When In2Te (#12) (biaxially strained by -1.5% in the (001) plane) is calculated with LDA (remark: doubtful), the energy relative to the unstrained cell is 4.523 meV/atom and the mean in-plane stress, positive in tension is -1.791 GPa.
When KRb3Sr4Bi4 (I4mm) (+2.4% biaxial strain in the (001) plane) is calculated with SevenNet-0+D3(BJ) (machine-learned potential) (remark: doubtful: it relaxed to a cell whose proportions differ from the given one's by over 8%), the energy relative to the unstrained cell is 4.442 meV/atom and the mean in-plane stress, positive in tension is 0.637 GPa.
We ran LDA on tetradymite-type Bi2Te2Se (R-3m) (+1.8% shear strain between [11-20] and [1-100]) and found that its energy relative to the unstrained cell is 0.954 meV/atom and its shear stress is 0.549 GPa.
We ran r2SCAN+D3(BJ)-ATM on Pt2TiS3Se3 (#8) (biaxially strained by -1.5% in the (001) plane) and found that its energy relative to the unstrained cell is 5.013 meV/atom and its mean in-plane stress, positive in tension is -2.607 GPa.
We ran r²SCAN on Na2LaBiS4 (P2/m) (+0.5% uniaxial strain along [100]) and found that its energy relative to the unstrained cell is 0.096 meV/atom and its uniaxial stress, positive in tension is 0.246 GPa.
We ran B1WC on BC8 Si (biaxially strained by -0.8% in the (001) plane) and found that its energy relative to the unstrained cell is 1.714 meV/atom and its mean in-plane stress, positive in tension is -1.812 GPa.
We ran SevenNet-l3i5 (machine-learned potential) on merenskyite (PdTe2) (uniaxial strain ∥ [11-20]: +2%, transverse dimensions constant) and found that its energy relative to the unstrained cell is 2.502 meV/atom and its uniaxial stress, positive in tension is 1.536 GPa.
When TlScLi2S2Se2 (#1) (uniaxial strain ∥ [010]: -2.25%, transverse dimensions constant) is calculated with r²SCAN, the energy relative to the unstrained cell is 1.710 meV/atom and the uniaxial stress, positive in tension is -0.982 GPa.
When Al2B3N5 (#160) (biaxially strained by -2.25% in the (0001) plane, cell otherwise fixed) is calculated with r²SCAN, the energy relative to the unstrained cell is 17.86 meV/atom and the mean in-plane stress, positive in tension is -17.42 GPa.
When Al2GaIn2P5 (#119) (+2.25% [110]/[001] shear strain) is calculated with r²SCAN, the energy relative to the unstrained cell is 2.018 meV/atom and the shear stress is 1.281 GPa.
We ran r²SCAN on ordered Ga0.2Al0.8P (#82) (biaxially strained by +1.6% in the (001) plane, cell otherwise fixed) and found that its energy relative to the unstrained cell is 6.416 meV/atom and its mean in-plane stress, positive in tension is 3.097 GPa.
We ran SevenNet-0 (machine-learned potential) on LaBaTe2 (#166) (biaxially strained by +1% in the (0001) plane) and found that its energy relative to the unstrained cell is 0.854 meV/atom and its mean in-plane stress, positive in tension is 0.356 GPa.
We ran GAM on Mg2GeO4 (#74) (-1% uniaxial deformation along [001]) and found that its energy relative to the unstrained cell is 0.681 meV/atom and its uniaxial stress, positive in tension is -1.715 GPa.
We ran r2SCAN+rVV10 on MgSbO2F (P21/m) (+1% uniaxial strain along [001]) and found that its energy relative to the unstrained cell is 0.359 meV/atom and its uniaxial stress, positive in tension is 0.889 GPa.
When Cu4CdCaO6 (#25) (biaxially strained by +1.5% in the (100) plane) is calculated with PET-OMAD-S (machine-learned potential), the energy relative to the unstrained cell is 1.600 meV/atom and the mean in-plane stress, positive in tension is 1.393 GPa.
When Al3GaSb3As (#25) (biaxially strained by +1.5% in the (100) plane) is calculated with r²SCAN, the energy relative to the unstrained cell is 4.853 meV/atom and the mean in-plane stress, positive in tension is 1.845 GPa.